Computed values

Ta (Im-3m), (110) surface, 16.3 Å film / LDA / density of states within about 0.2 eV of the Fermi level 1.276 states/eV per atom
kesterite copper zinc germanium selenide, Al substituting for Zn (Al_Zn), 1 in 4 / LDA / substitution energy -0.01 eV
Ni2LaSi(11-20) (R-3m), 4.0 Å film / PBEsol / surface energy 1.64 J/m2
PbSnNi3S2 (R-3m) / RPBE (remark: doubtful) / density of states within about 0.4 eV of the Fermi level 0.498 states/eV per atom
AlCuTi (P3m1), neutral missing Ti atom (V_Ti), 27-atom cell / LDA (remark: doubtful: the moment doesn't fit the electron count, so bands are partly filled on this k-mesh) / net spin moment of the cell 1.179 μB / largest spin moment on one atom 0.197 μB
AlGaAsSb (Cm), Hg substituting for Ga (Hg_Ga) (next to 2 As and 2 Sb), 1 in 8 / PET-OMAD-S (machine-learned potential) / substitution energy 0.87 eV
SiGe (Pmma), (100) surface, 9.8 Å film, hydrogen-capped / HSEsol / ionization potential 4.94 eV
Nb2TiN3(010) (Cmcm), 15.3 Å film / vdW-DF-C09 / density of states within about 0.2 eV of the Fermi level 0.418 states/eV per atom
ordered Ta0.25Nb0.75P (C2), neutral missing P atom (V_P) (site 3 of 3), 32-atom cell, from the pure elements / vdW-DF-C09 (remark: doubtful: it includes the strain energy of another functional's geometry) / formation energy 4.77 eV
Li9P2N (R-3m) / LDA / mean electronic relative permittivity 5.627 / long-wavelength refractive index (mean over directions) 2.372
VTiS2(010) (Pmc2_1), 17.4 Å film / LDA / work function 3.18 eV
Hf2SSeTe2 (P3m1) / rev-vdW-DF2 / lattice constant a 3.794 Å / lattice constant c 12.83 Å